Calculated properties

compound & case & method & remark & E$_{bind}$(F) referenced to F interstitial 5.1 Å deep in GaN, E$_F$ at valence-band maximum of GaN, positive for binding [eV] \\
\hline
nitrogen vacancy with an added fluorine atom near the interface of Al$_2$O$_3$ deposited on GaN(0001) & Ga-face GaN(0001)/Al$_2$O$_3$, interface no. 1, 1.5 Å on the GaN side & DFT-HSE06 & one site in one model; the defect moves or rebonds away from this site; includes a wider rearrangement of the stack; a lower state of another sort isn't counted; not checked against measurements & 2.17 \\